{"formula": "K3AlP2", "sg": "Ibam", "case": "+2.4% biaxial strain parallel to (001)", "xc": "r2SCAN+D4", "remark": "doubtful", "mean high-frequency relative permittivity": 5.274, "polarization-averaged long-wavelength refractive index": 2.297}
{"formula": "In2GaN3", "sg": "P-3m1", "case": "fixed Sc2GaN3 cell", "xc": "DFT (PBEsol)", "electron effective mass [m0]": 0.25}